TiNiSi (F-43m) (-3.6% biaxial strain in the (110) plane, other dimensions held) was studied in PBE (remark: without LO-TO splitting), where its maximum zone-center phonon frequency (no LO-TO splitting) equals 387 cm^-1.
Within PBE, LaGdO2Se (P3m1) (on the lattice of LaGdO2S) is found to have a mean NN distance of 2.448 angstrom and a mean distance d$_{avg}$ of the 12 nearest atoms from the Se site of 3.218 angstrom.
Within GFN1-xTB (tight binding), InGa5N6 (Cm) (+2% uniaxial strain along [001]) is found to have an average volume per atom of 14 Å³ per atom.
wurtzite ZnSe (P6$_{3}$mc) (+0.8% [0001] uniaxial strain) was studied in MACE-MPA-0 (machine-learned potential), where its E$_{strained}$ − E$_{unstrained}$ equals 0.451 meV atom⁻¹ and its σ$_{uniaxial}$ (tensile > 0) equals 0.757 GPa.